When Ga2CuPt4La (R-3m, no. 166) is calculated with r2SCAN, the V/N is 17 Å³/atom.
We ran r2SCAN+rVV10 on Mn2Te2S (R-3m) and found that its V/N is 23 Å³/atom.
We ran r2SCAN on IrRhNiV (Pmmm, no. 47) and found that its V/N is 13 Å³/atom.
We ran r2SCAN on Zn4AuPd5 (P4/mmm, no. 123) and found that its V/N is 14 Å³/atom.
When Sr2Cu6Ge2P3 (I4/mmm) is calculated with r2SCAN, the V/N is 17 Å³/atom.
When Ag9Sr2Ba (R-3m, no. 166) is calculated with r2SCAN, the V/N is 23 Å³/atom.
When SnSrBr4 (P2/m, no. 10) is calculated with r2SCAN+rVV10, the V/N is 35 Å³/atom.
We ran r2SCAN on Bi4CsF13 (I-4, no. 82) and found that its V/N is 16 Å³/atom.
When BaPbSe2 (Pmm2) is calculated with r2SCAN+rVV10, the V/N is 33 Å³/atom.
We ran r2SCAN+rVV10 on NpTb3Rb3S8 (R-3m, no. 166) and found that its V/N is 29 Å³/atom.
When AcFeTeO6 (P-31c) is calculated with r2SCAN+U, the V/N is 14 Å³/atom.
When AgRb2H3 (Fmmm, no. 69) is calculated with r2SCAN+rVV10, the V/N is 26 Å³/atom.